Simulation summary

| formula | symmetry | system | method | remark | surface formation energy [J/m2] |
|---|---|---|---|---|---|
| AgAsSe(011) surface | Pnma | - | r2SCAN | - | 0.31 |
| intermetallic Ti₃W₁₃(101̄7) surface | R3̄m | - | r2SCAN | - | 3.51 |
| intermetallic Y₃Cu₂Al₇(011̄2) surface | R3̄m | - | r2SCAN | - | 1.39 |
| intermetallic HoCd₃Pb(100) surface | Imma | - | r2SCAN | - | 0.68 |
| LuZrGe₄ (lutetium zirconium germanide) | Amm2 | (100) surface plane | r2SCAN | - | 1.24 |
| Cu2MgGeTe4 | I-42m | (101) surface | r2SCAN+rVV10 | - | 0.54 |
| Hf₃ZrN₂ (hafnium zirconium nitride) | C2/m | (101̄) surface plane | r2SCAN | - | 1.77 |
| Sc3SbO | Pm-3m | (310) surface | r2SCAN+rVV10 | - | 1.04 |
| C14 ScFe2 | P63/mmc | (10-12) surface | r2SCAN | - | 2.00 |
| NdNiGe₂ (neodymium nickel germanide) | Cmcm | (001) surface plane, spin-paired calculation | r2SCAN | - | 1.12 |
| TlBiF₄ (thallium bismuth fluoride) | P2₁/m | (001) surface plane | r2SCAN | - | 0.16 |
| Sc2PbS | R-3m | (10-14) surface | r2SCAN | - | 0.57 |
| Zr₇Te (zirconium telluride) | Fm3̄m | (111) surface plane | r2SCAN | - | 1.41 |
| UMn | Fd-3m | (310) surface | r2SCAN | - | 2.08 |
| La₃Pd₄Ge₄ (lanthanum palladium germanide) | Immm | (103) surface plane | r2SCAN | - | 1.19 |
| NaNi2IO6 | R-3 | (0001) surface | r2SCAN+U | - | 0.38 |
| Na₃CuO₂ (sodium copper oxide) | Ibam | (001) surface plane | r2SCAN | - | 0.63 |
| Zr2CuGe4 | Cmcm | (061) surface | r2SCAN | - | 1.37 |
| Au5CdAl2 | Immm | (100) surface | r2SCAN | - | 0.84 |
| MgCu2 | P63/mmc | (20-21) surface | r2SCAN | - | 1.42 |
| Cu₂CdGeTeS₃(112̄) surface | Cm | - | r2SCAN | - | 0.45 |
| intermetallic Nb₅Ga(110) surface | Cmmm | - | r2SCAN | - | 2.31 |
| NbSbO₅(111) surface | Cc | - | r2SCAN | may be polar | 0.90 |
| intermetallic Pt₈Zn(211) surface | I4/mmm | - | r2SCAN | - | 1.87 |